Formula; Symmetry; Method; Result
La3Au4Al2; C2/m, No. 12; DFT-r2SCAN; "electrons per atom (filled shells, Al 3p) 2.3; band centre from the Fermi level (filled shells, Al 3p) -2.60 eV"
TiPd12Sb3; P4/mmm; DFT-r2SCAN; "electrons per atom (filled shells, Sb 5p) 3.1; band centre from the Fermi level (filled shells, Sb 5p) -4.95 eV"
LaY2ScSe4; P2/m, No. 10; DFT-r2SCAN; "electrons per atom (filled shells, Se 4p) 4.6; band centre from the Fermi level (filled shells, Se 4p) -5.03 eV"
SrLaPt2Ga2; P-3m1, No. 164; DFT-r2SCAN; "electrons per atom (filled shells, Ga 4s) 1.4; band centre from the Fermi level (filled shells, Ga 4s) -6.53 eV; electrons per atom (filled shells, Ga 4p) 2.2; band centre from the Fermi level (filled shells, Ga 4p) -2.58 eV"
HfTiC; C2/m; DFT-r2SCAN; "electrons per atom (filled shells, Hf 5d) 3.0; band centre from the Fermi level (filled shells, Hf 5d) -2.58 eV; electrons per atom (filled shells, Ti 3d) 2.7; band centre from the Fermi level (filled shells, Ti 3d) -2.02 eV; electrons per atom (filled shells, C 2p) 3.4; band centre from the Fermi level (filled shells, C 2p) -3.66 eV"
Rb3BiSe3; P2_13, No. 198; r2SCAN+rVV10; "electrons per atom (filled shells, Rb 4p) 6.0; band centre from the valence band top (filled shells, Rb 4p) -10.22 eV; electrons per atom (filled shells, Bi 6s) 1.8; band centre from the valence band top (filled shells, Bi 6s) -10.03 eV; electrons per atom (filled shells, Bi 6p) 2.6; electrons per atom (filled shells, Se 4p) 5.0"
Sc5Zr4Zn; P4/mmm, No. 123; DFT-r2SCAN; "electrons per atom (filled shells, Sc 3d) 1.8; band centre from the Fermi level (filled shells, Sc 3d) -1.12 eV; electrons per atom (filled shells, Zr 4d) 3.3; band centre from the Fermi level (filled shells, Zr 4d) -1.10 eV; electrons per atom (filled shells, Zn 3d) 9.9; band centre from the Fermi level (filled shells, Zn 3d) -7.23 eV"
Sc5Al2As; I4/mcm, No. 140; DFT-r2SCAN; "electrons per atom (filled shells, As 4p) 4.1; band centre from the Fermi level (filled shells, As 4p) -3.54 eV"